Simulation summary

Crystal, Symmetry, Case, Method, Result
GaAl3N2Sb2, Cmm2, "Ge substituting for Sb, 1 in 8", LDA, density of states within about 0.4 eV of the Fermi level 0.250 states/eV per atom
CrRh3, P6_3/mmc, "nickel-on-chromium substitution, 25% Ni-doped", PBEsol, density of states within about 0.4 eV of the Fermi level 1.213 states/eV per atom; spin polarisation near the Fermi level 13.74 %; net spin moment of the cell 1.71 μB; largest spin moment on one atom 1.090 μB